Computed values

RPBE//rev-vdW-DF2 run on reaction Al(C2H5)3Cl* + ScCp2* → Sc(C2H5)Cp2* + Al(C2H5)2Cl* on Al/Sc-terminated Al3Sc(111) (remark: close to its periodic image, so may depend on the cell's size; only an estimate, as no saddle converged) finished: activation energy relative to the separately adsorbed reactants = 1.11 eV
transition-state theory on r²SCAN+rVV10 run on bare Mo(110), reaction MoOF4 → MoOF3* + F* at a full inhibitor layer of (dimethylamino)trimethylsilane (bound by SiMe3(NMe2) → SiC5H14N* + ½ H2; 2.0 per nm²), 1.54 nm² cell, gas at 10 Pa (remark: not checked against measurements; the inhibitors move aside, over an unknown barrier; the product can fall back, so it assumes a further step that takes 1 s; with estimated vibrations) finished: log10 of the net rate per site in s⁻¹ at 250 °C, for this reaction in the absence of competing ones = 0.2, log10 of the net rate per site in s⁻¹ at 400 °C, for this reaction in the absence of competing ones = 0.2, log10 of the net rate per site in s⁻¹ at 550 °C, for this reaction in the absence of competing ones = 0.1